DFT results

crystal; symmetry; system; theory; remark; isotropic hf interaction constant a of ⁶⁹Ga [MHz]; anisotropic part (A∥ − a_iso)/2 of the ⁶⁹Ga hyperfine interaction [MHz]
wurtzite GaN; P63mc; As on N's site next to Li on Ga's site, charge -1, spin 1/2, about C3v symmetry, nucleus: Ga with 4 N at 1.89 to 1.97 Å, 3.57 Å from the atom with the most spin, mean of 6 alike; PBEsol on HSE06 geometries; the isotropic part lacks core polarization; -14.6; 0.31